At the RPA+rSE@PBEsol//r²SCAN+rVV10 level, HCl adsorbed on amorphous HfO2 with 6.7 OH per nm² (coverage 0.84 per nm², intact) (remark: not checked against measurements; one small patch, and a learned potential made the glass; at best metastable, as a reacted form is lower in r2SCAN+rVV10) shows an adsorption energy E_ads (negative = exothermic) of -0.44 eV.
According to r²SCAN+rVV10, BF3 adsorbed on the clean Rh(111) surface (molecular adsorption, coverage 1.01 nm⁻²) (remark: this method missed its lab check) has an adsorption energy E_ads (negative = exothermic) of -0.36 eV.
According to HSE06-D3//r²SCAN+rVV10, Ti(NMe2)4 adsorbed on hydroxylated anatase TiO2(001), with 4.7 terminal OH per nm² (coverage 0.78 per nm², intact) (remark: not checked against measurements; the real surface's reconstruction is left out; at best metastable, as a reacted form is lower in r2SCAN+rVV10) has an adsorption energy E_ads (negative = exothermic) of -1.49 eV.
At the ωB97M-V//r²SCAN+rVV10 level, Hf(NMe2)4 adsorbed on bare β-Ga2O3(010) (molecular adsorption, coverage 0.73 nm⁻²) (remark: not checked against measurements; partly dissociated, with a bond stretched by over 18%; the surface is metastable, as it has a lower form; a bond of the surface opens) shows an adsorption energy E_ads (negative = exothermic) of -5.90 eV.
According to RPBE-D3//r²SCAN+rVV10, H2Se adsorbed on the amorphous Al2O3 surface carrying 7.2 OH per square nanometre (molecular adsorption, coverage 0.90 nm⁻²) (remark: not checked against measurements; one small patch, and a learned potential made the glass; the surface is metastable, as it has a lower form) has an adsorption energy E_ads (negative = exothermic) of -0.57 eV.
At the r²SCAN+rVV10 level, HBr adsorbed on silanol-terminated α-quartz SiO2(0001), 9.7 geminal Si–OH nm⁻² (molecular adsorption, coverage 0.70 nm⁻²) (remark: this method missed its lab check) shows an adsorption energy E_ads (negative = exothermic) of -0.28 eV.
According to optB88-vdW//rev-vdW-DF2, SiCl2F2 adsorbed on Si-terminated PtSi(011) (axes b < a < c) (remark: the same calculation in rev-vdW-DF2 missed its lab check) has an E_ads (negative if bound) of -0.44 eV and an energy of formation from HF(g), SiH4(g), HCl(g) and H2(g) of -4.72 eV.
At the r²SCAN+rVV10 level, HF on a 2×2 GaAs(100) surface terminated in As dimers, one H per dimer (molecular adsorption, coverage 0.78 nm⁻²) (remark: not checked against measurements) shows an adsorption energy E_ads (negative = exothermic) of -0.32 eV.
According to r²SCAN+rVV10, EtI adsorbed on Si(100)-(2×1), with one H on each dimer atom (molecular adsorption, coverage 0.85 nm⁻²) (remark: not checked against measurements) has an adsorption energy E_ads (negative = exothermic) of -0.30 eV.
At the optB88-vdW//rev-vdW-DF2 level, TiF4 adsorbed on silicon-terminated C54-TiSi2(111) after deposition of 8.8 at./nm² of silicon (in-plane cell area 1.36 nm²) (remark: the same calculation in rev-vdW-DF2 missed its lab check on clean surfaces) shows an E_ads (negative if bound) of -0.36 eV and a coverage-induced change in adsorption energy from the clean surface (positive if weaker) of -0.05 eV.
According to r²SCAN+rVV10, SiMe3(OEt) adsorbed on Ru(0001), with a quarter layer of O in hcp hollows (2×2) (molecular adsorption, coverage 0.99 nm⁻²) (remark: not checked against measurements) has an adsorption energy E_ads (negative = exothermic) of -1.10 eV.
At the r²SCAN+rVV10//rev-vdW-DF2 level, cyclic CH2CH2CH2CH2CH2 adsorbed on the Si-terminated (10-11) surface of hexagonal MoSi2 (remark: the same calculation in rev-vdW-DF2 missed its lab check) shows an E_ads (negative if bound) of -0.43 eV and a formation energy referenced to gas-phase CH4 and H2 of 3.50 eV.